DFT results

| crystal | symmetry | case | method | remark | result |
|---|---|---|---|---|---|
| Ge(111), each top Ge atom capped by one H, after adsorption of 2.4 HCl nm⁻² | - | reaction HCl(g) → HCl(surface, split or whole), 1.25 nm² supercell | r2SCAN+rVV10 | this method missed its lab check on metals; a rebuilt layer, which a real surface needn't reach | mean differential reaction energy over the range from zero to this coverage -0.26 eV; coverage-averaged reaction energy, 1.6 nm⁻² → this coverage -0.54 eV |
| cubic yttrium sesquioxide | #206 | defect pair of Al on the Y site and Ge on the Y site, charge 0, spin 1/2, on the Y site with 6 O at a mean 2.28 Å and the Y site with 6 O at a mean 2.28 Å, about C1 symmetry, nucleus: O with 3 Y at 2.16 to 2.23 Å, 2.63 Å from the atom with the most spin | r2SCAN on HSE06 geometries | this charge is never the stable one | ¹⁷O quadrupolar coupling constant C_Q -2.06 MHz; spin density integrated over the atom's Voronoi cell 0.076 electrons |